Computed values

CaNbO4 in P-1
functional: HSEsol
energy of formation: -2.79 eV per atom

Y2Ni2In in No. 127
functional: r2SCAN+rVV10
density: 6.93 g/cm³
energy above competing phases: 32 meV/atom
cohesive energy: 4.72 eV/atom
states at Fermi level: 0.62 per eV per atom

AgInSiSe4 in I-4
functional: DFT-HSE06
volume: 26.3 Å³ per atom

Sc2TiO5 in No. 36
functional: r2SCAN0
volume: 12.3 Å³ per atom

NdFeSi in P4/nmm
functional: DFT-PBEsol
remark: 4f moments left out
net moment: 0.00 μB per atom
observed: saturation moment per atom = 0.467 μB (PbFCl type)

Ni3(O2)4 in No. 148, (10-11) slab
functional: DFT-r2SCAN
surface energy: 0.83 J/m²

SrGa4Se7 in Pmn21, (001) surface
functional: DFT-r2SCAN
surface energy: 0.45 J/m²

Cd3Te2Se in Cc
functional: AMSET (on r2SCAN's bands)
mobility of electrons in the cell: 633.3 cm²/(V s)
mobility of holes in the cell: 34.6 cm²/(V s)

ZnGa2SiAs4 in No. 121
functional: DFT-r2SCAN
net moment: 0.00 μB per atom

dolomite-type SrMg(CO3)2
functional: DFT-r2SCAN
net moment: 0.00 μB per atom

BiGaO4 in P2/c, (111) surface
functional: DFT-r2SCAN
surface energy: 0.91 J/m²

BiAl(BO3)2 in No. 148, (10-17) slab
functional: DFT-r2SCAN
surface energy: 0.75 J/m²

LiSiBO4 in No. 82
functional: diffusion Monte Carlo on cohesion (with LDA's fixed nodes, against r2SCAN)
correction by diffusion Monte Carlo to the cohesive energy: -0.01 eV per atom

NaTcO4 in No. 14
functional: r2SCAN+rVV10
shear modulus: 10 GPa
Young's modulus: 26 GPa

YFeAl in Imma
functional: DFT-r2SCAN
density: 5.09 g/cm³
energy above competing phases: 50 meV/atom
cohesive energy: 4.40 eV/atom
states at Fermi level: 0.55 per eV per atom

SrPd3P2 in No. 12, (001) slab
functional: DFT-r2SCAN
surface energy: 0.98 J/m²